{"formula": "β-gallium sesquioxide", "case": "Co atom occupying a Ga lattice site (Co_Ga), charge +1, spin 1/2, on the Ga site with 6 O at a mean 2.00 Å, about Cs symmetry, nucleus: Ga with 4 O at 1.82 to 1.90 Å, 3.3 Å from the atom with the most spin", "xc": "DD-PBE0 on HSE06 geometries", "quadrupole coupling eQVzz/h of ⁶⁹Ga [MHz]": 18.4, "net spin on the atom (in its Voronoi cell) [electrons]": 0.002}
{"formula": "clean TiN(100) surface", "case": "reaction [C6H6N]* + Ru(EtCp)2 → EtCp* + [C6H6N]Ru(EtCp) (Ru(EtCp)2 = bis(ethylcyclopentadienyl)ruthenium) at a full inhibitor layer of aniline (bound by aniline → C6H6N* + ½ H2; 4.5 per nm²), 1.78 nm² cell, gas at 10 Pa", "xc": "transition-state theory on rev-vdW-DF2//r2SCAN+rVV10", "remark": "not checked against measurements; from a constrained structure, not a true saddle; with estimated vibrations", "log10 of the rate constant of the reaction from the adsorbed state in s⁻¹ (250 °C)": -53.2}
{"formula": "HfZrO4 (hafnium zirconate)", "sg": "Pc, #7", "case": "N at an interstitial site (N_i), polar orthorhombic phase, Hf and Zr in alternate (001) planes, charge 0, spin 1/2, about C1 symmetry, nucleus: Zr with 7 O at 2.03 to 2.27 Å, 4.58 Å from the atom with the most spin", "xc": "HSE06", "quadrupole coupling eQVzz/h of ⁹¹Zr [MHz]": 16.2, "field-gradient asymmetry η": 0.35, "net spin on the atom (in its Voronoi cell) [electrons]": 0.003, "net s spin on the atom (in its PAW sphere) [electrons]": 0.001, "net d spin on the atom (in its PAW sphere) [electrons]": 0.002}
{"formula": "low-density a-SiO2", "case": "one Ne atom, at one cell's bottleneck, centred 2.95 Å from the nearest atom of the undisturbed glass, closest contact Ne to O 2.96 Å", "xc": "transition-state theory on r2SCAN+rVV10", "remark": "not checked against measurements; the glass is a bond-switching model; may be far too high, as there is hardly a barrier; the top is approximate, as no saddle converged; uncertain by an order of magnitude or more; a real film may be far more permeable", "log10 of the permeability in mol/(m s Pa) (that cell's, dilute gas, 25 °C)": -11.4, "log10 of the permeability in mol/(m s Pa) (that cell's, dilute gas, 200 °C)": -11.7, "log10 of the permeability in mol/(m s Pa) (that cell's, dilute gas, 400 °C)": -11.9, "log10 of the permeability in mol/(m s Pa) (that cell's, dilute gas, 900 °C)": -12.0}
{"formula": "NiSi (MnP prototype), (110) twin boundary, C interstitial", "case": "one solute atom per 0.68 nm²", "xc": "PBEsol", "remark": "not checked against measurements", "segregation energy from an interstitial site in bulk NiSi (negative if bound) (most stable site) [eV]": -0.73}
{"formula": "substrate-free HfO2 film with a thickness of 6 cation layers, cut parallel to the (001) plane of the polar Pca21 crystal", "case": "polar axis c, 1×2 cell, with 2 × (OH⁻ added on the positive face and H⁺ added on the negative face), doped with 2 Lu for Hf and 1 O vacancy per 52 Å² cell, dopants in the middle layers", "xc": "r2SCAN+rVV10", "remark": "not checked against measurements", "solution energy (taking up bixbyite Lu2O3 and giving off monoclinic HfO2) [eV per Lu]": -0.092}
{"formula": "wurtzite GaN co-doped with Zn (8.33% of cation sites) and Ti (8.33% of cation sites)", "case": "(0001) film at +2% biaxial strain, one quasi-random Ga40Zn4Ti4N48 cell", "xc": "LDA", "remark": "the same calculation in r2SCAN+rVV10 missed its lab check", "optical permittivity perpendicular to c": 6.29, "optical permittivity along c": 6.56}
{"formula": "wurtzite GaN alloyed with Sc at 50% of the cation sites", "case": "(0001) film at -3% biaxial strain, one quasi-random Ga24Sc24N48 cell, single domain", "xc": "r²SCAN", "remark": "not checked against measurements", "piezoelectric constant e33 [C/m²]": 1.22, "piezoelectric constant e31 [C/m²]": -0.64, "piezoelectric constant e15 [C/m²]": -0.36, "piezoelectric constant e31,f of a clamped film [C/m²]": -1.32}
{"formula": "underdense amorphous InGaZnO4 of density 4.75 g/cm³", "case": "Ga atom (with a share of the trapped electrons; neighbours O at 1.89, 1.90 and 1.91 Å; nearest metal Zn at 2.49 Å; 3.44 Å from the defect) at interstitial H (charge -1; as a hydroxyl; nearest metals In at 2.5 Å, Zn at 2.6 Å, In at 2.8 Å, Zn at 2.8 Å and Zn at 2.8 Å)", "xc": "r2SCAN ΔSCF", "remark": "not checked against measurements; a learned potential made the glass; metals trap two of the electrons, and in HSE06 such forms are almost never as stable as charge +1; includes a lasting rearrangement of the glass; without the cell's charged background, about 0.2 eV higher per unit of positive charge", "core-level Ga 2p binding-energy shift (relative to its element's mean in the defect-free film) [eV]": -1.06}
{"formula": "Cl-terminated Si0.5Ge0.5(100)-(2×1) (one Cl per dimer atom)", "case": "reaction SiH2Cl2 → SiH2Cl* + Cl* (opening one of the surface's Si-Ge bonds), 1.22 nm² cell", "xc": "r2SCAN+rVV10", "remark": "one random arrangement of the alloy", "Si-Ge distance at the transition state (a bond that the reaction forms) [Å]": 2.60, "Cl-Si distance at the transition state (a bond that the reaction forms) [Å]": 2.20, "Si-Cl distance at the transition state (a bond that the reaction breaks) [Å]": 2.35, "Ge-Si distance at the transition state (a bond that the reaction breaks) [Å]": 3.50, "lower bound on the transition state's imaginary frequency [cm-1]": 89}
{"formula": "HF* → F* + H* on Si/Ti-terminated Ti5Si3(0001)", "xc": "RPBE//rev-vdW-DF2", "remark": "not checked against measurements; the program warned about an electronic state; its magnetic state may differ from rev-vdW-DF2's", "reaction energy (each species adsorbed separately) [eV]": -3.04}
{"formula": "gas-phase dissociation CuH(hfac)⁻ → Cu(hfac)⁻ + H", "case": "hfac: hexafluoroacetylacetonato", "xc": "ωB97M-V//ωB97X-D3(BJ)", "remark": "not checked against measurements; the double hybrid and the other functionals disagree", "dissociation energy at 0 K [eV]": 3.14}
{"formula": "Mo(110), with half a layer of O in threefold hollows (2×1)", "case": "surface Mo atom (bonded to 2 O and 10 Mo, and to F of the adsorbate; 1.1 Å below the adsorbate-free surface's top heavy atom) beside reacted SiF4 (split into F3Si (on O) and F (on Mo)), coverage 0.89 per nm²", "xc": "r2SCAN on r2SCAN+rVV10 geometries", "remark": "other products may be lower", "Bader charge of Mo (ground state) [e]": 0.77, "Bader charge of Mo (with the core hole, counting its charge) [e]": 0.31}
{"formula": "gas-phase dissociative electron attachment e⁻ + TiCl3(OtBu) → TiCl2(OtBu)⁻ + Cl", "xc": "ωB97M-V//ωB97X-D3(BJ)", "remark": "not checked against measurements", "thermochemical threshold energy at 0 K [eV]": 2.46}
{"formula": "SnP (tin monophosphide)", "sg": "I4mm, #107", "xc": "PBEsol", "remark": "not checked against measurements", "squared Drude plasma energy (along a) [eV²]": 77.1, "squared Drude plasma energy (along c) [eV²]": 13.2}
{"formula": "P42/nmc tetragonal ZrO2, Sm on 18.8% of cation sites, compensating O vacancies on 4.69% of O sites", "case": "stress-free, one quasi-random Zr26Sm6O61 cell", "xc": "r2SCAN+rVV10", "remark": "the tetragonal cell is distorted, and is tetragonal only on average; nearer to cubic than to tetragonal", "density [g/cm³]": 6.370}